First-principles data

Within RPBE ΔSCF on r²SCAN+rVV10 geometries, a surface Ru atom (bonded to H and 9 Ru; level with the adsorbate-free surface's top heavy atom; one of 2 alike) beside reacted (benzene)(1,3-cyclohexadiene)ruthenium (split into C12H13Ru (on Ru) and H (on Ru)) on uncovered (0001) face of ruthenium (at a coverage of 0.99/nm²) (remark: its lab check passed, but had no case like this; other products may be lower) is found to have a Ru 3d5/2 binding energy (referenced to the Fermi level, calibrated to one measured line) of 279.65 eV and an EB(Ru 3d5/2) − EB(substrate Ru 3d5/2) of -0.35 eV.